{"formula": "Zr2CoZn", "sg": "P4/mmm", "case": "Nb_Zr defect, on 1 of 16 sublattice sites", "xc": "r2SCAN", "substitution energy [eV]": 0.58}
{"formula": "TaCuGa2", "sg": "P4/mmm", "case": "Mo substituting for Ta, 1 in 8", "xc": "PBEsol", "substitution energy [eV]": 0.57}
{"formula": "Y8GeAs3Te4", "sg": "R-3m", "case": "P_Te defect (site 1 of 2), on 1 of 8 sublattice sites", "xc": "PBEsol", "substitution energy [eV]": -0.06}
{"formula": "Mo7Cr", "sg": "R-3m", "case": "Cu_Cr defect, on 1 of 4 sublattice sites", "xc": "r2SCAN+rVV10", "remark": "doubtful", "substitution energy [eV]": 0.58}
{"formula": "orthorhombic PbZrO3", "case": "P_O defect (site 5 of 5), on 1 of 24 sublattice sites", "xc": "PBEsol", "substitution energy [eV]": 5.78}
{"formula": "fluorite-type PtSn2", "sg": "Fm-3m", "case": "Ni_Pt defect, on 1 of 8 sublattice sites", "xc": "LDA", "substitution energy [eV]": 0.85}
{"formula": "Y5As3", "sg": "P63/mcm", "case": "Hf_Y defect (15-fold site), on 1 of 20 sublattice sites", "xc": "HSE06", "substitution energy [eV]": 1.21}
{"formula": "Y2CoIn8", "sg": "Cmmm", "case": "Lu_Y defect, on 1 of 6 sublattice sites", "xc": "PBEsol", "substitution energy [eV]": 0.45}
{"formula": "ZrNbTe4", "sg": "P-3m1", "case": "Cr substituting for Nb, 1 in 4", "xc": "r2SCAN+rVV10", "remark": "doubtful", "substitution energy [eV]": 0.35}
{"formula": "Ag2ZnSnS3Te", "sg": "P1", "case": "Cl_Te defect, on 1 of 5 sublattice sites", "xc": "MACE-MPA-0 (machine-learned potential)", "substitution energy [eV]": -0.85}
{"formula": "KV3Sb5", "sg": "P6/mmm", "case": "Bi substituting for Sb (6-fold site), 1 in 15", "xc": "vdW-DF-C09", "remark": "doubtful: it includes the strain energy of another functional's geometry", "substitution energy [eV]": 0.67}
{"formula": "Ca5Sb3", "sg": "P63/mcm", "case": "Pb_Sb defect, on 1 of 12 sublattice sites", "xc": "PET-MAD-S 1.6 (machine-learned potential)", "substitution energy [eV]": 1.06}
{"formula": "ordered Ge0.25Si0.75", "sg": "P-4m2", "case": "Sn_Si defect (site 3 of 4), on 1 of 24 sublattice sites", "xc": "r2SCAN+rVV10", "substitution energy [eV]": 0.54}
{"formula": "CaMg14Hf", "sg": "P-6m2", "case": "Sn_Mg defect (next to 2 Ca and 10 Mg), on 1 of 28 sublattice sites", "xc": "r2SCAN+SOC", "remark": "doubtful: it includes the strain energy of another functional's geometry", "substitution energy [eV]": -0.90}
{"formula": "BaLaAl2Ge2", "sg": "P-3m1", "case": "Hg_Al defect, on 1 of 8 sublattice sites", "xc": "vdW-DF-cx", "remark": "doubtful: it includes the strain energy of another functional's geometry", "substitution energy [eV]": -0.51}
{"formula": "NaBH4", "sg": "P42/nmc", "case": "Ga_B defect, on 1 of 8 sublattice sites", "xc": "r2SCAN", "remark": "doubtful", "substitution energy [eV]": 1.79}
{"formula": "Pb7S5Se2", "sg": "C2/m", "case": "Sn substituting for Pb (site 1 of 4), 1 in 21", "xc": "HSE06", "remark": "doubtful: it includes the strain energy of another functional's geometry", "substitution energy [eV]": 0.48}
{"formula": "SrBi2Al2O7", "sg": "R32", "case": "Si_Bi defect, on 1 of 8 sublattice sites", "xc": "optB88-vdW", "remark": "doubtful: it includes the strain energy of another functional's geometry", "substitution energy [eV]": -2.60}
{"formula": "In2Sb2S3Te3", "sg": "R3m", "case": "Br_S defect (site 3 of 3), on 1 of 12 sublattice sites", "xc": "rVV10", "substitution energy [eV]": -0.26}
{"formula": "YSc4CuS8", "sg": "R3m", "case": "Br substituting for S (next to 1 Cu and 3 Sc), 1 in 16", "xc": "HSE06", "remark": "doubtful: it includes the strain energy of another functional's geometry", "substitution energy [eV]": 0.72}
{"formula": "Ga6AlP2As5", "sg": "Cm", "case": "Ge substituting for Ga (site 6 of 6), 1 in 12", "xc": "PBEsol", "remark": "doubtful", "substitution energy [eV]": 1.30}
{"formula": "L12 MnNi3", "sg": "Pm-3m", "case": "Ir substituting for Ni, 1 in 24", "xc": "MS-PBEl", "remark": "doubtful: it includes the strain energy of another functional's geometry", "substitution energy [eV]": 0.12}
{"formula": "V11Ru", "sg": "C2/m", "case": "Ta_V defect (site 3 of 5), on 1 of 22 sublattice sites", "xc": "LDA", "remark": "doubtful: it includes the strain energy of another functional's geometry", "substitution energy [eV]": 0.32}
{"formula": "NaBa4B3N6", "sg": "Im-3m", "case": "O_N defect, on 1 of 12 sublattice sites", "xc": "r2SCAN", "substitution energy [eV]": -1.37}
{"formula": "GaAl5P6", "sg": "P31m", "case": "Si_P defect (site 2 of 3), on 1 of 18 sublattice sites", "xc": "r2SCAN", "substitution energy [eV]": 3.05}
{"formula": "4H-SnS2", "sg": "P63mc", "case": "Cd substituting for Sn, 1 in 18", "xc": "rVV10", "substitution energy [eV]": 1.76}
{"formula": "Hf2Pt3Ni3", "sg": "P63/mmc", "case": "Ti_Hf defect (site 2 of 2), on 1 of 12 sublattice sites", "xc": "r2SCAN", "substitution energy [eV]": 0.54}
{"formula": "CrGaF4", "sg": "C2/c", "case": "Zn substituting for Ga, 1 in 6", "xc": "HSE06", "remark": "doubtful: it includes the strain energy of another functional's geometry", "substitution energy [eV]": 0.87}
{"formula": "MoSSe", "sg": "P3m1", "case": "Bi_Se defect (site 3 of 3), on 1 of 12 sublattice sites", "xc": "LDA", "remark": "doubtful: it includes the strain energy of another functional's geometry", "substitution energy [eV]": 2.21}
{"formula": "MgIrGe", "sg": "P-62m", "case": "Ga substituting for Ge (next to 3 Ir and 6 Mg), 1 in 9", "xc": "PBEsol", "substitution energy [eV]": 0.15}
{"formula": "ScSb3S6", "sg": "P21/m", "case": "In substituting for Sc, 1 in 4", "xc": "rVV10", "substitution energy [eV]": 3.98}
{"formula": "Mo2V2Se7Te", "sg": "Cm", "case": "Cr substituting for V (next to 4 Se and 2 Te), 1 in 4", "xc": "rVV10", "substitution energy [eV]": 0.75}